Crystal	Case	Method	Remark	Final-state energy on the reaction path, measured from the unreacted neutral site and isolated NH$_{3}$ [eV]
regular Si–Si bond near the relaxed Si$_{0.25}$Ge$_{0.75}$(001)/SiO$_{2}$ interface	0.7 Å into the Si0.25Ge0.75 from interface 2, total charge 0, reaction: Si-Si + NH3 → Si-NH2 + H-Si	HSE06	one path at one site in one model; an end point may not be fully relaxed; not checked against measurements	0.57
a regular Ge-Ge bond near the interface of nitrided GeO2 on Ge(001)	1.1 Å into the Ge from interface 2, total charge 0, reaction: among the atoms of Ge-Ge + NH3, a step that breaks Ge-N, Ge-Ge and N-H and forms Ge-H, Ge-H, Ge-O and Ge-N	r2SCAN	one path at one site in one model; an end point may not be fully relaxed; not checked against measurements	1.27